crystal & space group & functional & remark & magnetization M [Bohr magnetons per atom] \\
\hline
monoclinic Au2NaP3 & C2/c & r2SCAN+rVV10 & - & 0.00 \\
orthorhombic BiLi5Mn2N2 & Cmcm & DFT (r2SCAN) & - & 0.00 \\
monoclinic I7WZr & Cm & r2SCAN+rVV10 & - & 0.00 \\
orthorhombic GdNa2O4Tl & Fmmm & DFT (r2SCAN) & - & 0.00 \\
monoclinic Cs3Cu2O5 & C2/m & DFT (r2SCAN) & the magnetic order is undecided & 0.00 \\
orthorhombic CIPa & Pmmn & r2SCAN+rVV10 & - & 0.00 \\
Gd2O2(CN2) & P-3m1 & DFT (PBE) & - & 0.00 \\
rhombohedral F6Mn5 & R-3m & r2SCAN+U & - & 0.45 \\